First-principles data

* BaPuO2(TeO3)2 (space group C2/m): r²SCAN+rVV10 cell volume per atom 17 Å³ per atom